DFT (r2SCAN) gives the (101) surface of Ag2InAlTe4 (space group Pc) an E$_{surf}$ of 0.31 J m-2.
DFT (r2SCAN) predicts that ZrNb$_{7}$ (space group P4/mmm) has a cell volume per atom of 18.6 A^3/atom.
r2SCAN+U gives Cs$_{4}$KBaNi$_{6}$O$_{12}$ (space group P$\bar{1}$) a formation enthalpy of -1.36 eV atom⁻¹.
As measured, Sr4Ga8Ge15 (type-I clathrate, Pm-3n) has a density of 5.36 g/cm³. r2SCAN+rVV10 predicts that Sr4Ga8Ge15 (space group I-42m) has a crystallographic density D$_{x}$ of 5.57 g/cc, an energy relative to competing phases of -5 meV atom⁻¹ and a cohesive energy of the solid of 3.78 eV atom⁻¹.
DFT (r2SCAN) predicts that Cs4NiPdSbP3 (space group P21/m) has a net magnetization of 0.00 μB/atom.
DFT (r2SCAN) predicts that PbNb$_{2}$O$_{6}$ (space group P$\bar{3}$) has a formation enthalpy of -2.60 eV atom⁻¹.
When Co2O3 (phase not stated) is measured, the band gap is 1.8 eV (approximate value). hybrid DFT (HSE06) gives Co$_{2}$O$_{3}$ (space group R$\bar{3}$c) a computed band gap E$_{g}$ of 3.68 eV.
r2SCAN+rVV10 gives the (01-13) surface of BiIn3Te2 (space group P-3m1) an E$_{vac}$ − E$_{F}$ of 4.27 eV.
linear response in r2SCAN gives LiScTiB$_{6}$ (space group P6mm) an electron-phonon coupling strength of 0.51.
DD-RSH-CAM with spin-orbit coupling predicts that CdSnTe2 (space group P3m1) has a computed band gap E$_{g}$ of 1.12 eV.
hybrid DFT (HSE06) gives Cu$_{3}$Ag$_{3}$Sn$_{4}$Si$_{6}$P$_{12}$ (space group C2) a computed minimum vertical gap between the valence and conduction bands of 0.54 eV and a crystallographic density D$_{x}$ of 4.71 g/cc.
r2SCAN+rVV10, from the optical spectrum predicts that Sr$_{7}$LaSi$_{16}$ (space group P6/mmm) has a free-carrier plasma frequency ω$_{p}$ of 4.69 eV.